Simulation summary

Within r2SCAN, a random alloy of Y0.208La1.792O3 (space group Ia-3) is found to have a mean nearest-neighbor Y–O bond distance of 2.33 Å and a mean nearest-neighbor La–O bond distance of 2.44 Å.
S_F in monoclinic C6H2PO2F5 (space group P2_1) (crystallographic site 2a located at 0.22, 0.74, 0.64) was studied in r²SCAN+rVV10 with HSE06 band edges, where its zero-phonon line (ZPL) for hole capture at q = -1 equals 2.83 eV, its d_FC (hole capture, initial charge state -1) equals 0.35 eV, its mean phonon energy E_ph for capture of a hole by the -1 charge state equals 112 meV, its classical barrier height E_b for nonradiative h⁺ capture at q = -1 equals 4.43 eV, its photoluminescence peak energy for radiative recombination of a valence-band hole with the defect in charge state -1 equals 2.48 eV and its spectral width of the emission at T = 300 K (h⁺ capture, initial q = -1) equals 0.47 eV.
F_O in monoclinic Bi2Sr2O2S3 (space group C2/m) was studied in r²SCAN with HSE06 band edges, where its zero-phonon line (ZPL) for hole capture at q = 0 equals 1.56 eV, its d_FC (hole capture, initial charge state 0) equals 1.01 eV, its mean phonon energy E_ph for capture of a hole by the 0 charge state equals 20 meV, its lower bound on the Huang–Rhys factor S for hole capture in charge state 0 equals 51.9 and its classical barrier height E_b for nonradiative h⁺ capture at q = 0 equals 0.07 eV.
A randomly substituted solid solution of (Sb0.75Rh0.25)2Se3 (space group Pnma) was studied in r²SCAN+rVV10 (remark: The cell didn't keep the structure that is given, since its atoms moved up to 1.2 Å from their sites, so its values are those of a distorted form), where its E_f equals -0.27 eV per atom.
Mg_i in low-pressure magnesium boronitride (growth conditions most conducive to defect formation) was studied in r²SCAN with HSE06 band edges (remark: further charges may be stable), where its defect formation enthalpy with the Fermi energy at midgap equals 0.93 eV.
Within r²SCAN+rVV10, an orthorhombic Bi2PdCs2(110) slab (space group Cmcm) (outermost layer Cs, subsurface Bi and Cs) is found to have a calculated surface bandgap E_g of 0.80 eV.
Within r²SCAN with HSE06 band edges, Si_N in orthorhombic BaSiN2 (space group Cmce) (on the 8f position with (x, y, z) = (0, 0.1, 0.42)) (remark: further charges may be stable) is found to have a (3+/+) CTL above the VBM of 0.98 eV, a (3+/+) CTL below the CBM of 3.15 eV, a (+/0) CTL above the VBM of 0.99 eV, a donor ionization energy (+/0) of 3.13 eV, an acceptor ionization energy (0/−) of 2.09 eV and a (0/−) CTL below the CBM of 2.03 eV.
A neutral Sb vacancy in B6Sb (space group R-3m) (Sb-rich) was studied in r2SCAN, where its unrelaxed formation energy E_f equals 5.22 eV and its Δμ_tot equals 1 Bohr magnetons.
Within r²SCAN with HSE06 band edges, H_i in cubic silicon dicarbodiimide (Si(CN2)2) (space group Pn-3m) (remark: The perfect crystal gains by a distortion that a defect or a carrier set off in another calculation, so it is probably unstable at 0 K, and these numbers are for the undistorted form) is found to have an unpaired electron number in the q = +1 state of 0.00, an unpaired electron number in the q = 0 state of 1 and an unpaired electron number in the q = -1 state of 0.00.
The (100) surface of CaPt3P (space group P4/nmm) (ending in half a plane of CaPtP over 2 Pt) was studied in r2SCAN, where its surface energy γ equals 1.16 J/m^2.
N on Se's site in Cu2CdGeTe2Se2 (space group Fmm2) was studied in r²SCAN+rVV10 with HSE06 band edges, where its acceptor ionization energy (0/−) equals 0.03 eV and its (0/−) CTL below the CBM equals 0.58 eV.
an orthorhombic ZrHf2N4(011) slab (space group Cmcm) (outermost layer N, subsurface N, Hf, N, Zr and Hf, from the bulk band edges) was studied in r2SCAN, where its electron affinity equals 5.23 eV.
Li_Mg in tetragonal SnGa2MgAs4 (space group I-42m) (growth conditions most conducive to defect formation) was studied in r²SCAN+rVV10 with HSE06 band edges, where its defect formation enthalpy with the Fermi energy at midgap equals 0.42 eV.
Within r²SCAN with HSE06 band edges, interstitial H in Ba2BN2F (space group Pnma) is found to have a (+/−) CTL above the VBM of 2.19 eV and a (+/−) CTL below the CBM of 1.50 eV.
Within r²SCAN with HSE06 band edges, In_S in monoclinic In3YS6 (space group P2_1/m) (at (0.1, 0.25, 0.45) on a 2e lattice site) (remark: further charges may be stable; From another starting structure this defect rearranged the whole cell, so a lower form exists, its energies are upper limits, and its levels may be wrong) is found to have a spectral width of the emission at T = 300 K (h⁺ capture, initial q = +2) of 0.38 eV.
In_i in monoclinic In2Ba3P4 (space group C2/c) (growth conditions most conducive to defect formation) was studied in r²SCAN+rVV10 with HSE06 band edges (remark: further charges may be stable), where its defect formation enthalpy with the Fermi energy at midgap equals 1.95 eV.